Calculated properties

We ran r2SCAN on NaLaO2 (P3m1) and found that its formation energy is -2.82 eV/atom. We ran r2SCAN+U on Cl6CrCuRb2 (Fm-3m) and found that its formation energy is -1.61 eV/atom. When CsLu3O5 (Pmmm) is calculated with r2SCAN, the formation energy is -3.35 eV/atom. We ran r2SCAN+rVV10 on Rb2TiTaTe6 (P2/c) and found that its formation energy is -0.79 eV/atom.